Simulation summary

interstitial O near the interface of orthorhombic Hf0.5Zr0.5O2(100) on amorphous Al2O3, 2.4 Å into the amorphous Al2O3 from interface 1, bonded to 4 Al at charge 0, bonded to 3 Al at charge -2 by hybrid DFT (HSE06) (remark: one site in one model; not converged with the cell's size; this method missed its lab check) -> ε(0/-2) − E_VBM (orthorhombic Hf0.5Zr0.5O2) 2.44 eV, (0/-2) CTL below the CBM of orthorhombic Hf0.5Zr0.5O2 3.13 eV, ε(0/-2) − E_VBM, a-Al2O3 2.02 eV, E_CBM(a-Al2O3) − ε(0/-2) 3.42 eV